Task: estimate the RPBE//rev-vdW-DF2 result for the dissociation of adsorbed NH3 into adsorbed NH2 and H on the Al/Ru-terminated RuAl(110) surface (remark: not checked against measurements).
Answer: surface reaction energy ΔE, each adsorbate in its own cell -0.06 eV

Q: What does optB88-vdW//rev-vdW-DF2 give for the bond scission of adsorbed OCHCHCO that gives OCCHCO* and H* on rhodium (100) (remark: not checked against measurements)?
A: The surface reaction energy ΔE, each adsorbate in its own cell is 0.21 eV.

Q: What does optB88-vdW//rev-vdW-DF2 give for the reaction H2O* → OH* + H* on Mo(321) precovered with 2.4 (Cp) per nm² (1.67 nm² cell) (remark: not checked against measurements; the layer rearranges into a lower form than its reference; the layer has a lower arrangement that the search missed)?
A: The surface reaction energy ΔE, each adsorbate in its own cell is -1.73 eV.

Q: What does RPBE//rev-vdW-DF2 give for the elementary step CH3CH(CH3)NCHCHNC(CH3)CH3* + * → CH3C(CH3)NCHCH* + CH3CH(CH3)N* on Al-terminated Ni2Al3(10-11) (remark: not checked against measurements)?
A: The surface reaction energy ΔE, each adsorbate in its own cell is -0.54 eV.